DFT results

CaAlSiH (P3m1), -1% biaxial strain in the (0001) plane by PET-OMAD-S (machine-learned potential) → strain energy per atom 1.772 meV/atom, mean in-plane normal stress in the tension-positive convention -1.720 GPa
zinc aluminate spinel, +0.8% uniaxial strain along [001] by PET-OMat-S (machine-learned potential) → strain energy per atom 0.361 meV/atom, uniaxial normal stress (compression negative) 1.496 GPa
B2 PdCu (Pm-3m), +2% uniaxial strain along [110], other dimensions held by MEAM (force field) → strain energy per atom 3.805 meV/atom, uniaxial normal stress (compression negative) 4.673 GPa
wurtzite silicon carbide, +4.5% biaxial strain in the (10-10) plane, other dimensions held by GFN1-xTB (tight binding) → strain energy per atom 66.31 meV/atom, mean in-plane normal stress in the tension-positive convention 18.96 GPa